Within HISS+SOC, the (11-20) surface of MgPb4S2Se3 [R3m] (4.2 Å film) (remark: doubtful: the cells may differ in a second way, such as a distortion that only some of them made, so their differences needn't come from the stated change) is found to have a calculated smallest direct gap of 2.538 eV.

HfSeHBr [R3m] was studied in r2SCAN+SOC, where its calculated smallest direct gap equals 2.361 eV.